We ran DFT (PBE) on Ta2NbN3 (Cm) and found that its density of electronic states g(E) within roughly 0.4 eV on either side of the Fermi level is 0.080 states/eV per atom. When Mo2WGeSi5 (Cm) is calculated with DFT (PBEsol), the density of electronic states g(E) within roughly 0.4 eV on either side of the Fermi level is 0.146 states/eV per atom and the energy of mixing ΔE_mix (reference states: W3GeSi5 and Mo3GeSi5, both in space group Cm) is -3.993 meV atom⁻¹. We ran AM05 on AlB2-type NbB2 (P6/mmm) and found that its density of electronic states g(E) within roughly 0.4 eV on either side of the Fermi level is 0.331 states/eV per atom. When Ga substituting for Ge in GeSiCSn (P63mc) (1 in 8) is calculated with DFT (PBEsol), the density of electronic states g(E) within roughly 0.4 eV on either side of the Fermi level is 0.102 states/eV per atom.